Calculated properties

According to r2SCAN meta-GGA, ScSb5Se3Te6 (space group Cm) has a hole effective mass mh* harmonically averaged over directions of 0.295 m_0.

According to N12, Mn3Co7Pt2 (space group Pm) has a density of states within about 0.4 eV of the Fermi energy of 1.591 states/eV per atom, a degree of spin polarisation around EF of 39.19 % and a largest local magnetic moment (spin contribution) of 2.435 μB.

According to HSE06 hybrid DFT, Au4Hf (space group Fmmm, #69) has an average volume per atom of 18.2 A^3/atom.

According to r2SCAN+D3(BJ)-ATM, a neutral Ta vacancy (VTa) (site 3 of 3) in TiNb2Ta3C6 (space group P1, #1) (24-atom cell) has a density of states within about 0.4 eV of the Fermi energy of 0.262 states/eV per atom.

According to r2SCAN meta-GGA, a neutral C interstitial in Hf3PtCu2Zn3 (space group P31m) (27-atom cell) has a maximum change in position of a host atom of 0.173 Å.

According to HSE06 hybrid DFT, ordered Cs1.5K0.5ScInO4 (space group C2/m, #12) has a theoretical density of 5.721 g/cm^3, an avg. NN distance rNN of 2.382 Å, a cell parameter a of 11.62 Å, a b of 6.680 Å, a cell parameter along the c axis of 7.649 Å and a ∠(a, c) of the conventional cell of 120.1 degrees.

At the DFT (PBEsol) level, In3Pd7 (space group C2/m, #12) shows a density of states within about 0.2 eV of the Fermi energy of 0.294 states/eV per atom, a Voigt–Reuss–Hill shear modulus of 54.67 GPa, an E_VRH of 147.6 GPa, a ν (Hill average) of 0.350, a polycrystalline longitudinal sound velocity of 4.565 km/s and an aggregate shear-wave velocity VS of 2.194 km/s.

According to rev-vdW-DF2, ordered Al0.125In0.125Ga0.75Te0.75S0.25 (space group Cm, #8) has a hole effective mass mh* harmonically averaged over directions of 0.249 m_0 and an energy of mixing ΔE_mix (reference states: InGa3Te3S and AlGa3Te3S, both in space group P3m1) of -8.102 meV/atom.

At the r2SCAN+D4 level, Cs substituting for Rb (site 1 of 2) in RbCl (space group R3m) (1 in 14) shows a substitutional energy of 0.01 eV.

According to DFT (PBEsol), Pt substituting for Si in SiN2 (space group Pa-3) (1 in 8) has a substitutional energy of 4.18 eV.

According to BEEF-vdW, a (100)-oriented PdRhHf4 surface (space group Cmmm, #65) (9.2 Å film) has a density of states within about 0.2 eV of the Fermi energy of 0.809 states/eV per atom.

At the HSE06 hybrid DFT level, the (110) surface of FePd2Zn (space group P4/mmm) (5.9 Å film) shows a net spin moment of 0.92 μ_B/atom.